Simulation summary

According to MACE-MPA-0+D3(BJ) (machine-learned potential), orthorhombic NaAuClI [Pmm2, no. 25] has a volume of 27.0 Å³ per atom. At the GGA-PBE level, Pt6InBi [P4/mmm] (+0.75% uniaxial strain along [001]) shows a lattice constant a of 4.090 Å, a lattice constant c of 8.286 Å, a density of 17.90 g/cm³, a mean distance to the nearest neighbour of 2.868 Å, a shortest distance from Bi to its first shell of neighbours of 2.892 Å and a longest distance from Bi to its first shell of neighbours of 2.964 Å. According to GGA-PBEsol, monoclinic NbWGeSi₃ [Cm, no. 8] (at a pressure of 4 GPa) has a volume of 14.0 Å³ per atom. At the GGA-PBE level, Heusler TiCo₂Mn (+2.4% shear, axes [110] and [001]) shows a density of states within about 0.2 eV of the Fermi level of 0.487 states/eV per atom, a mean Fermi velocity of 2.960 10⁵ m/s, a spin polarisation near the Fermi level of 59.90 %, a largest spin moment on one atom of 3.115 μB, an energy relative to the unstrained cell of 2.361 meV/atom and a shear stress of 2.495 GPa. At the DFT-LDA level, rhombohedral InAlAsBi [R3m, no. 160] shows an energy of formation of -0.13 eV per atom. At the GGA-PBE level, Ta2WSi6 [C222] shows an energy of formation of -0.41 eV per atom. At the PET-MAD-S 1.6+D3(BJ) (machine-learned potential) level, tetragonal Pb₂ZrTiO₆ [P4mm, no. 99] ((100)-plane biaxial strain: -3%, cell clamped out of plane) shows an energy relative to the unstrained cell of 22.82 meV/atom and a mean in-plane stress, positive in tension of -9.935 GPa. At the GGA-PBEsol level, orthorhombic Hf₃TiO₈ [Immm, no. 71] (under uniaxial strain of +3% in the [100] direction) shows a calculated band gap of 2.47 eV. At the r2SCAN meta-GGA level, orthorhombic GaSb₃SeTe₅ [Imm2, no. 44] shows a calculated band gap of 0.00 eV. At the DFT-LDA level, trigonal ZnSiN₂ [P3m1, no. 156] ((0001) plane strained biaxially by +1.2%) (remark: without LO-TO splitting) shows a top optical phonon of 1010 cm⁻¹. According to GGA-PBEsol, trigonal NiSi₂ [P3̄m1, no. 164] (lattice parameters set to NiAl₂ values) has a density of states within about 0.2 eV of the Fermi level of 0.469 states/eV per atom. According to EAM (force field), monoclinic CoNi₂Cu [P2/m, no. 10] ((010) plane strained biaxially by -2.4%) has an energy relative to the unstrained cell of 13.67 meV/atom and a mean in-plane stress, positive in tension of -8.344 GPa. According to HSE06@PBE, a 2D sheet of MoTe₂ has a calculated band gap of 1.63 eV. At the HSE06 hybrid DFT level, 3C-SiC shows a calculated smallest direct gap of 5.755 eV. As measured, SiC (F-43m) has a smallest direct gap of 6.0 eV (cubic, 300 K). According to Buckingham (force field), TiO2 [Pnma] (+1.5% biaxial strain in the (010) plane) (remark: doubtful: it relaxed to a cell whose proportions differ from the given one's by over 8%) has an energy relative to the unstrained cell of 5.484 meV/atom and a mean in-plane stress, positive in tension of 3.265 GPa. At the DFT-LDA level, hexagonal ZrSiC₂ [P6₃mc, no. 186] ((0001) plane strained biaxially by +2%) shows a calculated smallest direct gap of 0.917 eV.